Simulation summary

BOC(CF3)(CHC(CF3)(O))/Ir(211) was studied in rev-vdW-DF2, where its longest C-F bond length within the adsorbate equals 1.36 Å.
Within rev-vdW-DF2, Rh(CF3C(O)CC(CF3)O)(ads) on Rh(211) is found to have a longest C-F bond length within the adsorbate of 1.36 Å.